First-principles data

| crystal | space group | case | method | remark | result |
|---|---|---|---|---|---|
| trigonal WZr₃S₂Se₆ | P3m1 | neutral Se-site vacancy (V_Se) (site 6 of 6), supercell of 36 atoms | DFT-r2SCAN | - | density of states within about 0.4 eV of the Fermi level 0.302 states/eV per atom |
| M'-LuTaO4 | P2/c | (010) surface, 16.2 Å film | MACE-MPA-0 (machine-learned potential) | - | surface energy 0.8 J/m2 |
| Sc3Al2N5 | C2/m | Y substituting for Sc (site 2 of 2), 1 in 9 | DFT-PBE | doubtful: it includes the strain energy of another functional's geometry | substitution energy 1.3 eV |
| Mo | - | (001)-oriented film, ~8 Å thick, outermost Mo replaced by Ag | DFT-PBEsol | - | calculated band gap 0.0 eV |